| Compound | Space group | Case | Theory | Remark | Result |
|---|---|---|---|---|---|
| amorphous Ga-Zn mixed oxide with a molar Ga-to-Zn ratio of 1:5 | - | O atom (bonded to 1 Ga and 3 Zn at 1.94 to 2.14 Å), pristine structure from quench run 6 | HSE06 on r2SCAN geometries | such values missed their lab check; a learned potential made the glass | ¹⁷O C_Q 2.26 MHz |
| C2H4 adsorbed on bare β-Ga2O3(010) | - | coverage 0.73 per nm², intact | r2SCAN+rVV10 | the surface is metastable, as it has a lower form; a bond of the surface opens | substrate deformation energy E_def,sub 2.06 eV; E_def(adsorbate) 3.97 eV; interaction energy between the deformed adsorbate and the deformed surface -7.96 eV; nonlocal correlation contribution to the adsorption energy (dispersion) -0.15 eV; change in zero-point vibrational energy on adsorption 0.15 eV; highest harmonic wavenumber of the adsorbate 3123 cm⁻¹ |
| amorphous Ga-Zn mixed oxide with a molar Ga-to-Zn ratio of 2:1 | - | O atom (bonded to 2 Ga and 2 Zn; to 1 Ga and 2 Zn without the defect; 3.99 Å from the defect) at interstitial H (charge +1; as a hydroxyl; nearest metals Ga at 2.5 Å, Zn at 2.6 Å, Ga at 3.2 Å, Zn at 3.3 Å and Ga at 3.3 Å) | LAK on r2SCAN geometries | such values missed their lab check; a learned potential made the glass; includes a lasting rearrangement of the glass | ¹⁷O C_Q 3.01 MHz |
| F-terminated α-Al2O3(0001) (15.3 F/nm²) | - | ligand transfer F* + Al(CH3)3 → CH3* + AlF(CH3)2, which hands CH3 to a top Al atom (originally bonded to 3 O and 3 F; already with 1 CH3 in place of as many F), A = 1.37 nm² per surface cell | rev-vdW-DF2//r2SCAN+rVV10 | not checked against measurements; a surface atom is also pulled from its site; other bonds change too | energy of reaction from the isolated reactants to the adsorbed products, without desorption 0.20 eV |
| ordered GeSe0.25S0.75 | P-1, no. 2 | Au(Ge), ordered alloy, Wyckoff position 2i with 2 S and 1 Se neighbors at an average distance of 2.48 Å | r2SCAN+rVV10 with HSE06 band edges | may be too deep; this method missed its lab check on levels | E_ZPL (hole capture, initial charge -3) 1.05 eV; reorganization energy for hole capture by the q = -3 defect 0.27 eV; mean phonon energy ħω for hole capture at q = -3 17 meV; lower-bound estimate of the Huang–Rhys parameter S for hole trapping in charge state -3 15.5; ΔEb (classical, nonradiative hole capture, q = -3) 0.57 eV; PL band width W(300 K) for hole capture by the -3 state 0.28 eV |
| HfSiO4 | I41/amd, no. 141 | P(Si)–Vac(Hf), most stable configuration of each charge state | DD-r2SCAN | not checked against measurements | minimum eigenvalue of the elastic dipole tensor P(q = -3), electron chemical potential at the VBM (positive for a defect that expands the host) 9.1 eV; middle of the three eigenvalues of the elastic dipole P, charge state q = -3, Fermi level pinned at the VBM, P > 0 for expansion 13.7 eV; maximum principal elastic dipole, charge -3, EF − E_VBM = 0 (positive for expansion) 13.9 eV |
| the reaction cyclo[C(O)CCH2CHCCCH2CH2]* + O* → cyclo[C(O)CCHCHCCCH2CH2]* + OH* on Ir(100) | - | - | rev-vdW-DF2 | not checked against measurements | ΔE_rxn (species adsorbed separately) -0.14 eV |
| H3O⁺-promoted hydrolysis of the Si–N bond of the Si3N4 model cluster SiF3-N(SiH3)2 in water | - | A-type (associative) path, +1 explicit H2O, 1 M etchant | r2SCAN-D4/SMD//B3LYP-D4 | this method missed its lab check; the change with temperature is unreliable; with so few waters the barrier may be far off; ωB97M-V's Si-N barriers are far below those from measured etch rates | log10 of the per-bond transition state theory rate in s⁻¹ at 80 °C in 1 M etchant -2.2; log10 of the per-bond transition state theory rate in s⁻¹ at 160 °C in 1 M etchant -0.8 |
| Ca-doped InAs (F-43m, 6.25% of In sites substituted, 1.1×10²¹ cm⁻³) | - | without spin-orbit coupling, r2SCAN+rVV10 cell size and shape kept as before doping, periodically spaced neutral dopants | LAK on r2SCAN geometries | the same calculation in HSE06 missed its lab check | increase in the optical gap ΔEg,opt (undoped host, rigid bands, equal hole density) 0.534 eV; plasma effective mass of holes (undoped host, rigid bands, same carrier density) 0.516 m₀; unscreened plasma frequency ħω_p (rigid-band model of the undoped host, same hole density) 1.72 eV |
| interstitial N near the interface of amorphous Al2O3 on amorphous InGaZn4O7 | - | 1.7 Å into the amorphous InGaZn4O7 from interface 1, bonded to 1 Al + 2 O at charge +3, bonded to 1 O + 3 Zn at charge -1 | HISS | one site in one model; not converged with the cell's size; its depth differs with its charge; the same calculation in HSE06 missed its lab check | effective correlation energy U (negative for negative-U behavior), charge state +2 1.69 eV; effective correlation energy U (negative for negative-U behavior), charge state +1 -0.82 eV |
| Au | Fm-3m | interstitial Au at the 1/2⟨110⟩ 60° dislocation, Burgers vector 1/2⟨110⟩, line along ⟨110⟩, glide plane (111), one defect per 8.7 Å of line | r2SCAN on PBEsol geometries | this method missed its lab check in other metals; may not be converged with the cell's size | binding energy to the dislocation (positive = attractive) 2.04 eV |
| initially bare monoclinic HfO2(-111), then modified (added HCl: 3.1 per nm²) | - | recoil ejection of HfCl from the surface, kick along the outward normal to the group HfCl as a whole, which has 5 Hf-O bonds to the surface and whose Hf lies 2.47 Å below the highest atom, 1.31 nm² cell at 0 K, one trajectory after a recoil of 25.35 eV, the departing fragment being the kicked atoms with any ligands that hung on them, less any that have broken away | r2SCAN molecular dynamics | - | surface-ward force on the departing fragment at 277.3 fs -1.89 eV/Å; surface-ward force on the departing fragment at 317.8 fs -0.56 eV/Å |
| amorphous In-Ga-Zn oxide (In:Ga:Zn = 1:1:4) | - | Ga atom (bonded to 4 O; 3.66 Å from the defect) at interstitial H (charge -1; as a hydroxyl; nearest metals Zn at 2.4 Å, Ga at 2.6 Å, Zn at 2.6 Å, Ga at 2.7 Å and Zn at 2.8 Å) | r²SCAN | not checked against measurements; a learned potential made the glass; the structure isn't a minimum in HSE06; it may ionize in a larger cell; metals trap two of the electrons, and in HSE06 such forms are almost never as stable as charge +1; includes a lasting rearrangement of the glass; without the cell's charged background, about 0.2 eV higher per unit of positive charge; with the core hole its sign may differ | ΔEB(Ga 1s, initial state) with respect to the pristine-film Ga average 0.24 eV; Ga 1s binding energy shift in the initial-state approximation, relative to the same atom without the defect 0.05 eV |
| Co at the Σ7 (321)[-111] symmetric tilt grain boundary in fcc Cu | - | substituting for Cu, 1.05 solute atoms per nm² | PBEsol + Landauer transport | the same calculation in r2SCAN missed its lab check on pure metals' clean boundaries; the solute hardly binds there; the solute's site lies off the boundary plane; the functionals differ widely on the added resistance; what a magnetic solute adds depends strongly on the functional; may not be converged | specific resistance of the spin-up channel 0.339 fΩ m²; spin-down specific resistance 0.724 fΩ m² |
| zinc blende AlN co-doped with 8.33% B and 8.33% Gd on the cation sites | - | relaxed lattice parameters and positions (zero stress), one Al40B4Gd4N48 SQS, no configurational averaging | r²SCAN | not checked against measurements | energy relative to the wurtzite phase 51.0 meV per formula unit |
| Al(CH3)3/Ru(10-15) with 1.8 acac nm⁻² preadsorbed | - | 1.69 nm² cell, acac: acetylacetonate | r2SCAN+rVV10//rev-vdW-DF2 | the same calculation in rev-vdW-DF2 missed its lab check on clean surfaces | adsorption energy (negative values indicate binding) -3.09 eV |